Computed values

With DFT-PBEsol, we obtain for a bromine atom occupying an astatine lattice site in FrAt (francium astatide) (No. 221) (substituted fraction x = 1/16) a ΔE_sub of -0.60 eV.
With DFT-PBEsol, we obtain for a molybdenum atom occupying a mercury lattice site in Cu₂HgSnTe₄ (No. 121) (substituted fraction x = 1/4) a ΔE_sub of 2.08 eV.
With MACE-MPA-0 (machine-learned potential), we obtain for an iron atom occupying a cobalt lattice site in Ru₃CoAl₄ (No. 123) (substituted fraction x = 1/4) a ΔE_sub of 0.54 eV.
With DFT-HSE06, we obtain for C substituting for As (site 1 of 2) in CaAsSe3 (P1) (1 in 6) (remark: doubtful: it includes the strain energy of another functional's geometry) a ΔE_sub of 3.26 eV.
Calculations on a strontium atom occupying a calcium lattice site in Ca₂RuZn₃ (No. 166) (substituted fraction x = 1/8) with DFT-HSE06 yield a ΔE_sub of 0.53 eV.
With N12, we obtain for a sulfur atom occupying an oxygen lattice site (next to 6 Sr) in ordered Sr₀.₇₅Ca₀.₂₅O (No. 221) (substituted fraction x = 1/16) (remark: doubtful: it includes the strain energy of another functional's geometry) a ΔE_sub of 3.10 eV.
With r2SCAN-L, we obtain for a cobalt atom occupying a nickel lattice site in Sc₃PdNi₂ (No. 123) (substituted fraction x = 1/8) (remark: doubtful: it includes the strain energy of another functional's geometry) a ΔE_sub of 0.34 eV.
With DFT-r2SCAN, we obtain for a molybdenum atom occupying a cadmium lattice site in zinc-blende cadmium(II) telluride (substituted fraction x = 1/16) (remark: doubtful: a missing or small moment may come from starting with too little spin, or none) a ΔE_sub of 3.62 eV.